DFT results

[SOGGA11] Sn3Ge3Se5Te [P4mm]: volume per atom = 24.0 Å³ per atom